Relaxed structures from a DFT study of the N-terminated rock-salt TaN(111) / fcc Rh(111) junction

They can include metastable forms and reference structures, such as a clean host or a free molecule. Learned potentials proposed many of the starting structures, and made any amorphous part.

The stack (12 N, 20 Rh and 12 Ta atoms), relaxed in r2SCAN under constraints:
44
Lattice="5.3799 0 0 -2.69 4.6592 0 0 0 33" pbc="T T F"
Ta 1.793 0 6.5
Ta -0.897 1.553 6.5
Ta 1.793 3.106 6.5
N 3.587 0 7.771
N 0.897 1.553 7.771
N -1.793 3.106 7.771
Ta 0 0 9.042
Ta 2.69 1.553 9.042
Ta 0 3.106 9.042
N 1.747 0.078 10.23
N 4.431 1.451 10.307
N 1.909 3.1 10.308
Ta 0.873 1.598 11.606
Ta -1.579 3.12 11.596
Ta 0.779 4.485 11.596
N 2.784 1.573 12.723
N 2.627 4.588 12.721
N -0.012 3.139 13.016
Ta -0.807 1.484 14.115
Ta 1.818 2.999 14.125
N 0.974 1.425 15.035
N 3.518 2.866 15.271
N 1.149 4.603 15.273
Ta -0.786 4.478 15.7
Rh 4.268 0.325 17.621
Rh 2.993 2.691 17.637
Rh 0.272 2.679 17.843
Rh 1.569 0.417 17.958
Rh 4.277 1.903 19.917
Rh 1.61 1.96 20.028
Rh 0.251 4.24 20.004
Rh 2.907 4.238 19.974
Rh 0.238 1.148 22.168
Rh 2.937 1.148 22.164
Rh -1.105 3.474 22.17
Rh 1.586 3.484 22.202
Rh 1.587 0.373 24.351
Rh 4.277 0.373 24.351
Rh 0.242 2.702 24.351
Rh 2.932 2.702 24.351
Rh -1.103 1.926 26.544
Rh 1.587 1.926 26.544
Rh -2.448 4.255 26.544
Rh 0.242 4.255 26.544

The stack (12 N, 20 Rh and 12 Ta atoms), relaxed in r2SCAN under constraints:
44
Lattice="5.3799 0 0 -2.69 4.6592 0 0 0 33" pbc="T T F"
Ta 1.793 0 6.5
Ta -0.897 1.553 6.5
Ta 1.793 3.106 6.5
N 3.587 0 7.771
N 0.897 1.553 7.771
N -1.793 3.106 7.771
Ta 0 0 9.042
Ta 2.69 1.553 9.042
Ta 0 3.106 9.042
N -0.924 4.652 10.188
N -0.864 1.667 10.329
N 1.827 3.007 10.328
Ta 3.572 0.013 11.406
Ta 0.948 1.42 11.66
Ta -1.75 3.252 11.676
N 2.8 1.635 12.823
N 0.108 3.034 12.815
N 5.158 0.016 12.895
Ta 1.788 0.004 13.92
Ta -0.844 1.51 14.34
Ta 1.851 3.155 14.322
N 0.978 1.534 15.149
N 3.51 0.003 15.168
N -1.712 3.14 15.152
Rh 1.471 2.274 17.037
Rh -1.221 2.384 17.036
Rh 2.911 0 17.143
Rh -2.533 4.653 17.234
Rh 1.511 0.757 19.331
Rh 4.198 0.795 19.317
Rh 0.153 3.1 19.301
Rh 2.819 3.092 19.313
Rh 0.149 1.547 21.515
Rh 2.844 1.548 21.495
Rh -1.19 3.875 21.523
Rh 1.497 3.872 21.523
Rh -1.191 2.321 23.684
Rh 1.499 2.321 23.684
Rh -2.535 4.65 23.684
Rh 0.154 4.65 23.684
Rh 1.499 0.767 25.878
Rh 4.189 0.767 25.878
Rh 0.154 3.097 25.878
Rh 2.844 3.097 25.878

The stack (12 N, 20 Rh and 12 Ta atoms), relaxed in r2SCAN under constraints:
44
Lattice="5.3799 0 0 -2.69 4.6592 0 0 0 33" pbc="T T F"
Ta 1.793 0 6.5
Ta -0.897 1.553 6.5
Ta 1.793 3.106 6.5
N 3.587 0 7.771
N 0.897 1.553 7.771
N -1.793 3.106 7.771
Ta 0 0 9.042
Ta 2.69 1.553 9.042
Ta 0 3.106 9.042
N -0.925 4.649 10.189
N -0.862 1.669 10.329
N 1.826 3.01 10.329
Ta 3.572 0.019 11.406
Ta 0.95 1.419 11.658
Ta -1.752 3.25 11.679
N 2.805 1.632 12.826
N 0.104 3.033 12.814
N 5.158 0.03 12.895
Ta 1.788 0.006 13.921
Ta 1.846 3.162 14.302
Ta -0.842 1.517 14.36
N -1.722 3.144 15.15
N 0.986 1.537 15.15
N 0.821 4.658 15.169
Rh 1.466 2.292 17.037
Rh -1.22 2.402 17.036
Rh 2.909 0.018 17.145
Rh 0.154 0.019 17.236
Rh 0.127 1.585 19.31
Rh 2.84 1.581 19.301
Rh -1.18 3.921 19.335
Rh 1.505 3.884 19.319
Rh 1.499 0.805 21.525
Rh 4.185 0.808 21.522
Rh 0.15 3.131 21.496
Rh 2.836 3.135 21.517
Rh 0.153 0.03 23.686
Rh 2.843 0.03 23.686
Rh -1.192 2.36 23.686
Rh 1.498 2.36 23.686
Rh 0.153 1.583 25.879
Rh 2.843 1.583 25.879
Rh -1.192 3.913 25.879
Rh 1.498 3.913 25.879

The stack (12 N, 20 Rh and 12 Ta atoms), relaxed in r2SCAN under constraints:
44
Lattice="5.3799 0 0 -2.69 4.6592 0 0 0 33" pbc="T T F"
Ta 1.793 0 6.5
Ta -0.897 1.553 6.5
Ta 1.793 3.106 6.5
N 3.587 0 7.771
N 0.897 1.553 7.771
N -1.793 3.106 7.771
Ta 0 0 9.042
Ta 2.69 1.553 9.042
Ta 0 3.106 9.042
N 1.769 3.094 10.19
N 1.823 0.118 10.327
N 4.512 1.458 10.328
Ta -1.806 3.127 11.413
Ta 0.931 1.697 11.677
Ta 0.944 4.525 11.652
N 0.108 0.082 12.827
N 2.787 1.477 12.814
N -0.226 3.14 12.901
Ta 1.784 3.112 13.918
Ta -0.85 1.607 14.303
Ta -0.848 4.625 14.37
N 0.964 1.599 15.148
N 0.983 4.637 15.15
N 3.498 3.103 15.167
Rh 4.169 0.749 17.016
Rh 1.485 0.851 17.018
Rh 2.917 3.128 17.137
Rh 0.167 3.133 17.229
Rh 0.157 0.039 19.305
Rh 2.832 0.031 19.313
Rh -1.175 2.347 19.325
Rh 1.51 2.371 19.345
Rh 1.512 0.817 21.529
Rh 4.199 0.813 21.524
Rh 0.164 3.142 21.544
Rh 2.858 3.144 21.534
Rh 0.164 1.592 23.691
Rh 2.854 1.592 23.691
Rh -1.181 3.921 23.691
Rh 1.509 3.921 23.691
Rh 0.164 0.039 25.884
Rh 2.854 0.039 25.884
Rh -1.181 2.368 25.884
Rh 1.509 2.368 25.884

The stack (12 N, 20 Rh and 12 Ta atoms), relaxed in r2SCAN under constraints:
44
Lattice="5.3799 0 0 -2.69 4.6592 0 0 0 33" pbc="T T F"
Ta 1.793 0 6.5
Ta -0.897 1.553 6.5
Ta 1.793 3.106 6.5
N 3.587 0 7.771
N 0.897 1.553 7.771
N -1.793 3.106 7.771
Ta 0 0 9.042
Ta 2.69 1.553 9.042
Ta 0 3.106 9.042
N -0.897 1.552 10.132
N 1.795 0.001 10.365
N 1.795 3.112 10.353
Ta 3.677 0.144 11.602
Ta 0.735 1.568 11.596
Ta 3.666 2.964 11.598
N 2.57 1.565 12.805
N 0.07 3.211 12.809
N 2.744 4.553 12.804
Ta 1.796 0.002 14.156
Ta 1.795 3.112 14.252
N 0.919 1.548 15.149
N -1.794 3.127 15.146
N 0.88 4.652 15.15
Ta -0.89 1.558 16.005
Rh 0.463 0.726 18.18
Rh 3.142 0.714 18.175
Rh -0.9 3.065 18.18
Rh 1.799 3.054 18.201
Rh 0.447 2.282 20.369
Rh 3.135 2.271 20.369
Rh -0.896 4.608 20.434
Rh 1.801 4.607 20.367
Rh 1.793 1.509 22.579
Rh 4.484 1.503 22.562
Rh 0.455 3.831 22.577
Rh 3.135 3.828 22.578
Rh 0.452 0.729 24.75
Rh 3.142 0.729 24.75
Rh -0.893 3.058 24.75
Rh 1.797 3.058 24.75
Rh 0.452 2.282 26.943
Rh 3.142 2.282 26.943
Rh -0.893 4.612 26.943
Rh 1.797 4.612 26.943

The stack (12 N, 20 Rh and 12 Ta atoms), relaxed in r2SCAN under constraints:
44
Lattice="5.3799 0 0 -2.69 4.6592 0 0 0 33" pbc="T T F"
Ta 1.793 0 6.5
Ta -0.897 1.553 6.5
Ta 1.793 3.106 6.5
N 3.587 0 7.771
N 0.897 1.553 7.771
N -1.793 3.106 7.771
Ta 0 0 9.042
Ta 2.69 1.553 9.042
Ta 0 3.106 9.042
N 4.479 1.559 10.26
N 1.791 3.104 10.272
N -0.892 4.654 10.258
Ta 3.477 0.197 11.672
Ta 0.79 1.36 11.665
Ta -1.564 3.111 11.679
N 2.634 1.657 12.741
N 0.12 3.107 12.742
N 2.633 4.56 12.74
Ta 1.794 3.107 14.045
N 0.918 1.585 15.188
N 3.552 3.109 15.189
N 0.915 4.627 15.189
Ta 1.794 0.001 15.993
Ta -0.895 1.554 15.976
Rh 0.439 0.767 18.23
Rh 3.143 0.787 18.233
Rh -0.882 3.097 18.231
Rh 1.796 3.103 18.322
Rh 0.455 2.332 20.473
Rh 3.131 2.328 20.472
Rh -0.898 4.655 20.492
Rh 1.794 4.65 20.475
Rh -0.897 1.553 22.653
Rh 1.792 1.553 22.676
Rh 0.45 3.883 22.677
Rh 3.138 3.881 22.677
Rh 0.45 0.777 24.841
Rh 3.14 0.777 24.841
Rh -0.895 3.106 24.841
Rh 1.795 3.106 24.841
Rh 1.795 0.001 27.034
Rh 4.485 0.001 27.034
Rh 0.45 2.33 27.034
Rh 3.14 2.33 27.034

The stack (12 N, 20 Rh and 12 Ta atoms), relaxed in r2SCAN under constraints:
44
Lattice="5.3799 0 0 -2.69 4.6592 0 0 0 33" pbc="T T F"
Ta 1.793 0 6.5
Ta -0.897 1.553 6.5
Ta 1.793 3.106 6.5
N 3.587 0 7.771
N 0.897 1.553 7.771
N -1.793 3.106 7.771
Ta 0 0 9.042
Ta 2.69 1.553 9.042
Ta 0 3.106 9.042
N -0.821 1.687 10.299
N 1.871 2.974 10.298
N -1.049 4.656 10.3
Ta 3.587 0 11.301
Ta 0.897 1.553 11.865
Ta -1.793 3.105 11.877
N 5.357 0.001 12.576
N 2.701 1.53 12.576
N 0.014 3.125 12.576
N -1.791 3.115 15.442
N 3.589 0.01 15.533
N 0.9 1.562 15.519
Ta -0.905 1.583 16.338
Ta 1.819 3.113 16.337
Ta -0.908 4.647 16.339
Rh -0.412 0.72 18.59
Rh 2.288 0.841 18.594
Rh -1.786 3.113 18.552
Rh 0.834 3.118 18.592
Rh 0.934 0.006 20.846
Rh 3.592 0.008 20.834
Rh -0.459 2.312 20.844
Rh 2.234 2.365 20.845
Rh 0.905 1.565 23.036
Rh 3.588 1.564 23.036
Rh -0.436 3.888 23.037
Rh 2.252 3.9 23.037
Rh -0.439 0.787 25.197
Rh 2.251 0.787 25.197
Rh -1.784 3.117 25.197
Rh 0.906 3.117 25.197
Rh 0.906 0.011 27.391
Rh 3.596 0.011 27.391
Rh -0.439 2.34 27.391
Rh 2.251 2.34 27.391

The stack (12 N, 20 Rh and 12 Ta atoms), relaxed in r2SCAN under constraints:
44
Lattice="5.3799 0 0 -2.69 4.6592 0 0 0 33" pbc="T T F"
Ta 1.793 0 6.5
Ta -0.897 1.553 6.5
Ta 1.793 3.106 6.5
N 3.587 0 7.771
N 0.897 1.553 7.771
N -1.793 3.106 7.771
Ta 0 0 9.042
Ta 2.69 1.553 9.042
Ta 0 3.106 9.042
N 1.789 0.006 10.26
N 4.481 1.551 10.272
N 1.798 3.101 10.258
Ta 1.126 1.557 11.68
Ta -1.902 3.305 11.673
Ta 0.79 4.467 11.665
N -0.056 0.104 12.742
N 2.81 1.554 12.742
N -0.057 3.007 12.74
Ta -0.895 1.554 14.045
N 3.608 0.033 15.189
N 0.861 1.557 15.19
N -1.775 3.074 15.191
Ta 1.795 0.001 15.978
Ta 1.795 3.108 15.995
Rh 1.806 1.548 18.233
Rh -2.239 3.899 18.234
Rh 0.438 3.879 18.231
Rh -0.895 1.556 18.324
Rh 0.44 0.781 20.474
Rh 3.144 0.784 20.475
Rh -0.897 3.103 20.476
Rh 1.791 3.108 20.493
Rh 1.792 0.006 22.654
Rh 4.481 0.006 22.677
Rh 0.447 2.334 22.679
Rh 3.139 2.336 22.678
Rh -0.896 1.56 24.842
Rh 1.794 1.56 24.842
Rh -2.241 3.889 24.842
Rh 0.449 3.889 24.842
Rh 0.449 0.783 27.035
Rh 3.139 0.783 27.035
Rh -0.896 3.113 27.035
Rh 1.794 3.113 27.035

The stack (12 N, 20 Rh and 12 Ta atoms), relaxed in r2SCAN under constraints:
44
Lattice="5.3799 0 0 -2.69 4.6592 0 0 0 33" pbc="T T F"
Ta 1.793 0 6.5
Ta -0.897 1.553 6.5
Ta 1.793 3.106 6.5
N 3.587 0 7.771
N 0.897 1.553 7.771
N -1.793 3.106 7.771
Ta 0 0 9.042
Ta 2.69 1.553 9.042
Ta 0 3.106 9.042
N -0.988 1.721 10.331
N 1.785 3.016 10.285
N -0.826 4.625 10.273
Ta 3.718 0.011 11.467
Ta 0.817 1.426 11.485
Ta -1.896 3.289 11.637
N 2.656 1.575 12.771
N -0.019 3.143 12.769
N 5.288 0.146 12.964
Ta 1.743 0.06 14.242
Ta 1.745 3.171 14.205
Ta 4.424 1.623 14.312
N 2.582 1.632 15.339
N -0.013 3.206 15.339
N 5.341 0.011 15.377
Rh 1.818 1.641 17.225
Rh 0.33 3.896 17.222
Rh 3.034 4.051 17.245
Rh 4.414 1.642 17.267
Rh 3.082 0.847 19.422
Rh 0.395 0.887 19.423
Rh -0.983 3.196 19.429
Rh 1.726 3.198 19.425
Rh 1.729 0.088 21.622
Rh 4.412 0.09 21.625
Rh 0.391 2.414 21.627
Rh 3.076 2.426 21.625
Rh 1.73 1.645 23.794
Rh 4.42 1.645 23.794
Rh 0.385 3.975 23.794
Rh 3.075 3.975 23.794
Rh 0.385 0.869 25.987
Rh 3.075 0.869 25.987
Rh -0.96 3.198 25.987
Rh 1.73 3.198 25.987

The stack (12 N, 20 Rh and 12 Ta atoms), relaxed in r2SCAN under constraints:
44
Lattice="5.3799 0 0 -2.69 4.6592 0 0 0 33" pbc="T T F"
Ta 1.793 0 6.5
Ta -0.897 1.553 6.5
Ta 1.793 3.106 6.5
N 3.587 0 7.771
N 0.897 1.553 7.771
N -1.793 3.106 7.771
Ta 0 0 9.042
Ta 2.69 1.553 9.042
Ta 0 3.106 9.042
N 1.64 0.002 10.299
N -0.818 1.685 10.3
N 1.867 2.973 10.298
Ta 3.586 0.001 11.302
Ta 0.895 1.553 11.877
Ta 3.585 3.106 11.863
N 2.702 1.534 12.576
N 0.008 3.127 12.576
N 2.666 4.656 12.577
N 0.892 1.549 15.438
N 3.582 3.103 15.519
N 0.892 4.655 15.527
Ta 1.778 0.018 16.334
Ta -0.878 1.548 16.333
Ta 1.776 3.081 16.334
Rh 0.889 1.552 18.547
Rh 3.508 1.557 18.586
Rh -0.427 3.818 18.589
Rh 2.273 3.938 18.588
Rh 2.215 0.751 20.84
Rh 4.908 0.805 20.841
Rh 0.919 3.105 20.841
Rh 3.576 3.106 20.83
Rh 0.881 0.004 23.032
Rh 3.579 0.005 23.033
Rh -0.454 2.34 23.033
Rh 2.237 2.328 23.033
Rh 0.89 1.559 25.194
Rh 3.58 1.559 25.194
Rh -0.455 3.888 25.194
Rh 2.235 3.888 25.194
Rh 2.235 0.783 27.387
Rh 4.925 0.783 27.387
Rh 0.89 3.112 27.387
Rh 3.58 3.112 27.387

One of the parted halves (12 N and 12 Ta atoms), relaxed in r2SCAN with the first 9 atoms held:
24
Lattice="5.3799 0 0 -2.69 4.6592 0 0 0 33" pbc="T T F"
Ta 1.793 0 6.5
Ta -0.897 1.553 6.5
Ta 1.793 3.106 6.5
N 3.587 0 7.771
N 0.897 1.553 7.771
N -1.793 3.106 7.771
Ta 0 0 9.042
Ta 2.69 1.553 9.042
Ta 0 3.106 9.042
N 4.487 1.545 10.178
N 1.789 0.006 10.356
N 1.788 3.131 10.375
Ta 3.63 0.141 11.644
Ta 0.772 1.579 11.626
Ta -1.719 3 11.618
N 2.62 1.548 12.844
N -0.01 3.198 12.841
N -2.629 4.621 12.815
Ta 1.779 3.125 14.016
Ta 1.779 0.017 14.24
N 0.906 1.574 15.197
N 3.557 3.149 15.209
N 0.874 4.654 15.199
Ta 4.468 1.572 15.792

One of the parted halves (12 N and 12 Ta atoms), relaxed in r2SCAN with the first 9 atoms held:
24
Lattice="5.3799 0 0 -2.69 4.6592 0 0 0 33" pbc="T T F"
Ta 1.793 0 6.5
Ta -0.897 1.553 6.5
Ta 1.793 3.106 6.5
N 3.587 0 7.771
N 0.897 1.553 7.771
N -1.793 3.106 7.771
Ta 0 0 9.042
Ta 2.69 1.553 9.042
Ta 0 3.106 9.042
N -0.87 4.655 10.197
N -0.915 1.688 10.328
N 1.789 2.989 10.329
Ta 3.607 0.011 11.461
Ta 0.88 1.387 11.62
Ta -1.804 3.286 11.644
N 2.717 1.625 12.818
N 0.036 3.041 12.813
N 5.114 0.018 12.95
Ta -1.04 4.648 13.977
Ta 4.358 1.515 14.373
Ta 1.664 3.131 14.357
N 0.811 1.544 15.103
N 3.499 3.116 15.099
N 0.774 4.656 15.173

One of the parted halves (20 Rh atoms), relaxed in r2SCAN with the first 8 atoms held:
20
Lattice="5.3799 0 0 -2.69 4.6592 0 0 0 33" pbc="T T F"
Rh 0.45 0.777 24.841
Rh 3.14 0.777 24.841
Rh -0.895 3.106 24.841
Rh 1.795 3.106 24.841
Rh 1.795 0.001 27.034
Rh 4.485 0.001 27.034
Rh 0.45 2.33 27.034
Rh 3.14 2.33 27.034
Rh 0.453 0.777 18.317
Rh 3.143 0.777 18.317
Rh -0.892 3.107 18.317
Rh 1.798 3.107 18.317
Rh 0.45 2.326 20.467
Rh 3.14 2.326 20.467
Rh -0.895 4.656 20.467
Rh 1.794 4.656 20.467
Rh -0.895 1.551 22.657
Rh 1.795 1.551 22.657
Rh -2.24 3.881 22.657
Rh 0.45 3.881 22.657

The stack (12 N, 20 Rh and 12 Ta atoms), relaxed in r2SCAN under constraints:
44
Lattice="5.3799 0 0 -2.69 4.6592 0 0 0 33" pbc="T T F"
Ta 1.793 0 6.5
Ta -0.897 1.553 6.5
Ta 1.793 3.106 6.5
N 3.587 0 7.771
N 0.897 1.553 7.771
N -1.793 3.106 7.771
Ta 0 0 9.042
Ta 2.69 1.553 9.042
Ta 0 3.106 9.042
N 1.793 0 10.312
N -0.897 1.553 10.312
N 1.793 3.106 10.312
Ta 3.587 0 11.583
Ta 0.897 1.553 11.583
Ta -1.793 3.106 11.583
N 0 0 12.854
N 2.69 1.553 12.854
N 0 3.106 12.854
Ta 1.781 3.099 14.127
Ta -0.882 1.571 14.162
Ta -0.872 4.639 14.259
N 3.618 0.004 15.175
N 0.901 1.551 15.176
N 3.564 3.093 15.174
Rh 4.031 0.686 17.086
Rh 1.348 0.792 17.056
Rh 2.782 3.071 17.096
Rh 0.029 3.063 17.25
Rh 1.384 2.299 19.333
Rh 4.062 2.276 19.332
Rh -2.664 4.622 19.305
Rh 0.011 4.626 19.323
Rh 0.019 1.512 21.525
Rh 2.712 1.511 21.504
Rh -1.321 3.846 21.524
Rh 1.372 3.841 21.529
Rh 1.368 0.736 23.692
Rh 4.058 0.736 23.692
Rh 0.023 3.065 23.692
Rh 2.713 3.065 23.692
Rh 1.368 2.289 25.885
Rh 4.058 2.289 25.885
Rh 0.023 4.618 25.885
Rh 2.713 4.618 25.885

The stack (12 N, 20 Rh and 12 Ta atoms), relaxed in r2SCAN under constraints:
44
Lattice="5.3799 0 0 -2.69 4.6592 0 0 0 33" pbc="T T F"
Ta 1.793 0 6.5
Ta -0.897 1.553 6.5
Ta 1.793 3.106 6.5
N 3.587 0 7.771
N 0.897 1.553 7.771
N -1.793 3.106 7.771
Ta 0 0 9.042
Ta 2.69 1.553 9.042
Ta 0 3.106 9.042
N 1.793 0 10.312
N -0.897 1.553 10.312
N 1.793 3.106 10.312
Ta 3.587 0 11.583
Ta 0.897 1.553 11.583
Ta -1.793 3.106 11.583
N 0 0 12.854
N 2.69 1.553 12.854
N 0 3.106 12.854
Ta 4.469 1.548 14.145
Ta 1.81 0.017 14.159
Ta 1.82 3.085 14.251
N 0.88 1.539 15.173
N -1.764 3.112 15.179
N 0.9 4.658 15.176
Rh 1.357 3.902 17.04
Rh 0.093 1.524 17.076
Rh -1.342 3.806 17.071
Rh 2.725 1.519 17.248
Rh 1.381 0.744 19.341
Rh 4.075 0.755 19.339
Rh 0.036 3.082 19.308
Rh 2.718 3.08 19.331
Rh 0.04 1.527 21.537
Rh 2.728 1.526 21.549
Rh -1.307 3.856 21.534
Rh 1.385 3.858 21.533
Rh -1.308 2.303 23.698
Rh 1.382 2.303 23.698
Rh -2.653 4.632 23.698
Rh 0.037 4.632 23.698
Rh 1.382 0.749 25.891
Rh 4.072 0.749 25.891
Rh 0.037 3.079 25.891
Rh 2.727 3.079 25.891

The stack (12 N, 19 Rh and 12 Ta atoms), relaxed in r2SCAN under constraints:
43
Lattice="5.3799 0 0 -2.69 4.6592 0 0 0 33" pbc="T T F"
Ta 1.793 0 6.5
Ta -0.897 1.553 6.5
Ta 1.793 3.106 6.5
N 3.587 0 7.771
N 0.897 1.553 7.771
N -1.793 3.106 7.771
Ta 0 0 9.042
Ta 2.69 1.553 9.042
Ta 0 3.106 9.042
N 1.793 0 10.312
N -0.897 1.553 10.312
N 1.793 3.106 10.312
Ta 3.587 0 11.583
Ta 0.897 1.553 11.583
Ta -1.793 3.106 11.583
N 0 0 12.854
N 2.69 1.553 12.854
N 0 3.106 12.854
Ta 1.795 0.021 14.191
Ta 4.472 1.544 14.181
Ta 1.818 3.102 14.202
N 3.582 0.005 15.178
N 0.903 1.556 15.177
N -1.788 3.099 15.181
Rh 0.15 1.573 17.036
Rh -1.394 3.755 17.035
Rh 1.266 3.997 17.033
Rh 1.38 0.775 19.158
Rh 4.033 0.805 19.157
Rh 0.009 3.108 19.16
Rh 2.68 3.085 19.158
Rh 0.013 1.551 21.37
Rh 2.701 1.554 21.352
Rh -1.34 3.883 21.37
Rh 1.356 3.888 21.369
Rh -1.336 2.329 23.525
Rh 1.354 2.329 23.525
Rh -2.681 4.659 23.525
Rh 0.009 4.659 23.525
Rh 1.354 0.776 25.719
Rh 4.044 0.776 25.719
Rh 0.009 3.106 25.719
Rh 2.699 3.106 25.719

The stack (12 N, 19 Rh and 12 Ta atoms), relaxed in r2SCAN under constraints:
43
Lattice="5.3799 0 0 -2.69 4.6592 0 0 0 33" pbc="T T F"
Ta 1.793 0 6.5
Ta -0.897 1.553 6.5
Ta 1.793 3.106 6.5
N 3.587 0 7.771
N 0.897 1.553 7.771
N -1.793 3.106 7.771
Ta 0 0 9.042
Ta 2.69 1.553 9.042
Ta 0 3.106 9.042
N 1.793 0 10.312
N -0.897 1.553 10.312
N 1.793 3.106 10.312
Ta 3.587 0 11.583
Ta 0.897 1.553 11.583
Ta -1.793 3.106 11.583
N 0 0 12.854
N 2.69 1.553 12.854
N 0 3.106 12.854
Ta 1.82 0.004 14.193
Ta -0.908 1.573 14.186
Ta 1.789 3.087 14.188
N 3.594 0.01 15.176
N 0.902 1.543 15.173
N 3.576 3.107 15.177
Rh 0.164 1.54 17.046
Rh -1.435 3.754 17.046
Rh 1.286 4.031 17.046
Rh 0.005 0.004 19.17
Rh 2.672 0.017 19.167
Rh 1.37 2.344 19.168
Rh 4.037 2.306 19.167
Rh 1.353 0.781 21.378
Rh 4.037 0.782 21.378
Rh 0.004 3.109 21.378
Rh 2.694 3.108 21.378
Rh 0.003 1.555 23.542
Rh 2.693 1.555 23.542
Rh -1.342 3.885 23.542
Rh 1.348 3.885 23.542
Rh 0.003 0.002 25.736
Rh 2.693 0.002 25.736
Rh -1.342 2.332 25.736
Rh 1.348 2.332 25.736
